First-principles data

Ni2 P4 Pd2 Zr3 (space group Pm) was studied in r2SCAN meta-GGA, where its volume equals 15.8 Å3/atom. Within AM05+SOC, FePdNi (space group I4mm) is found to have a magnetic moment of 1.25 μ_B/atom. Pd1 Pt2 Se6 (space group P-31m) was studied in rev-vdW-DF2, where its DOS within ~0.2 eV of EF equals 0.271 states/eV per atom. C9 Si5 Sn2 (space group R3m) was studied in r2SCAN meta-GGA, where its volume equals 11.4 Å3/atom. Within r2SCAN-L, Ti2NbVO8 (space group P2/m) (+1.5% biaxial strain in the (001) plane) is found to have a magnetic moment of 0.17 μ_B/atom. Within DFT (PBEsol), NbMoB2 (space group Amm2) (remark: without LO-TO splitting) is found to have a highest-frequency Γ mode without LO–TO splitting of 661 cm-1. Within HSE06 hybrid DFT, Co1 Se8 V4 (space group C2/m) is found to have a calculated E_gap of 0.00 eV. Ag1 Mg4 Pd2 Rh1 (space group R-3m) (under biaxial strain of +1% in the (0001) plane) was studied in r2SCAN meta-GGA, where its lattice parameter a equals 4.524 Å, its unit-cell edge length c equals 21.82 Å, its mass density equals 6.707 g cm⁻³, its average nearest-neighbor distance equals 2.677 Å, its smallest first-neighbour distance of silver equals 2.797 Å and its longest Ag bond length in the first coordination shell equals 3.163 Å.